Formula; Symmetry; System; Functional; Electron affinity [eV]
Bi₄Sb₂Te₉; -; neutral bismuth-on-antimony antisite defect in a sheet, 30-atom cell; DFT (r2SCAN); 4.33
MgIn2Se4; R-3m; sheet, 1 layer; PBE+D3(BJ); 4.46